PBEsol on HSE06 geometries gives vanadium incorporated on the Al sublattice in alpha-Al$_{2}$O$_{3}$ [R-3c] (q = 0, S = 1, approximate C3 symmetry) a sum of Al atomic spin populations of 0.03 electrons, a sum of O atomic spin populations of 0.18 electrons and a sum of V atomic spin populations of 1.78 electrons.
PBEsol on HSE06 geometries gives the $\mathrm{Li_{Al}}$-$\mathrm{Sc_{Al}}$ complex in w-AlN (+1 charge state, S = 3/2, symmetry close to Cs) a sum of Al atomic spin populations of 0.06 electrons, a sum of Li atomic spin populations of 0.10 electrons, a sum of N atomic spin populations of 2.83 electrons and a sum of Sc atomic spin populations of 0.01 electrons.
DD-PBE0 on HSE06 geometries predicts that Al on Zr's site next to N on O's site in HfZrO4 [Pc] (polar orthorhombic phase, Hf and Zr in alternate (001) planes, charge +3, spin 1/2, on the O site with 1 Hf and 2 Zr at a mean 2.11 Å, about C1 symmetry) has a sum of Al atomic spin populations of 0.02 electrons, a sum of Hf atomic spin populations of 0.02 electrons, a sum of N atomic spin populations of 0.57 electrons, a sum of O atomic spin populations of 0.39 electrons and a sum of Zr atomic spin populations of 0.00 electrons.